First-principles data

| compound | space group | method | result |
|---|---|---|---|
| hexagonal Ge2In3IrMg3 | P-62m, hexagonal | r2SCAN | σ_abs/V for a small spherical nanoparticle in water at λ = 400–700 nm 11 μm²/μm³; σ_abs/V for a small spherical nanoparticle in water at λ = 700–1350 nm 4.6 μm²/μm³ |
| Cu3P2Se8 | P-3m1 | r2SCAN+rVV10 | volume per atom 24.0 Å³ per atom |
| monoclinic BSe3Tl | Cc, monoclinic | r2SCAN | elastic stiffness constant C44 5.4 GPa; elastic stiffness constant C55 13.7 GPa; elastic stiffness constant C66 9.5 GPa; elastic stiffness constant C15 -5.8 GPa; elastic stiffness constant C25 0.6 GPa; elastic stiffness constant C35 -16.5 GPa |
| monoclinic Cl6Cu2KMn | C2/c, monoclinic | r2SCAN+U+rVV10 | average Bader charge of K 0.86 e; average Bader charge of Cu 0.87 e; average Bader charge of Mn 1.41 e; average Bader charge of Cl -0.67 e |
| tetragonal Al6CrHf | P4/mmm, tetragonal | r2SCAN | hafnium 5d occupation number per atom 3.6; occupied Hf 5d band center relative to the Fermi level -2.78 eV; chromium 3d occupation number per atom 5.3; occupied Cr 3d band center relative to the Fermi level -2.21 eV; aluminum 3p occupation number per atom 2.2; occupied Al 3p band center relative to the Fermi level -4.26 eV |
| tetragonal C4GeLaN8Rb | I-4, tetragonal | r2SCAN | NN C–N separation 1.18 angstrom; NN Ge–N separation 1.83 angstrom; NN La–N separation 2.54 angstrom; NN Rb–N separation 3.28 angstrom |
| tetragonal BMgPd2Rh | P4/mmm, tetragonal | r2SCAN | real part of the dielectric function at 633 nm -0.88; imaginary permittivity ε″ at 633 nm 36 |
| Ca3PdAg8 | R3m | r2SCAN | width of the photon-energy range with hyperbolic dispersion 0.00 eV; mean interband ε″ (800–2500 nm) 37 |
| monoclinic Br3MoS | C2/c, monoclinic | r2SCAN+U+rVV10 | ⟨μ_spin(Mo)⟩ including induced moments 2 μ_B |
| tetragonal BaCu2F2S2Sr | P4mm, tetragonal | r2SCAN | volume per atom 17.9 Å³ per atom |
| monoclinic CaCo2Cu4O14Sr4Y | C2/m, monoclinic | r2SCAN+U | saturation magnetization 0.27 T; P(E_F) 46 % |
| tetragonal Pt7ScSi2 | I4/mmm, tetragonal | r2SCAN | reflectance at 450 nm 57 %; reflectance at 550 nm 55 %; reflectance at 633 nm 57 %; reflectance at 650 nm 56 % |